First-principles data

Pt$_2$MoTa (space group I4/mmm) by r2SCAN -> NN Pt–Pt separation 2.76 Å, shortest Ta–Mo distance 2.76 Å
CoNb$_2$Ti$_2$ (space group I4/mmm) by r2SCAN -> E$_f$ -0.10 eV/atom
Li2Cr2PaO7 (space group Cm) by r2SCAN+U -> valence band effective density of states N$_v$ at 300 K 9.8e+19 per cm³, E(VB) − E(VB−1) in the spin channel of the valence-band maximum 0.66 eV, energy distance to the opposite-spin VBM 1.69 eV
CuTe$_2$Cl (space group P2$_1$/c) by r2SCAN+rVV10 -> magnitude of the Cl quadrupole coupling constant 12.0 MHz, highest pure quadrupole resonance frequency of chlorine 6.84 MHz